{"formula": "Gd3BrCl5", "sg": "P-3m1", "xc": "r2SCAN+rVV10", "magnetic moment [μB/atom]": 2.67}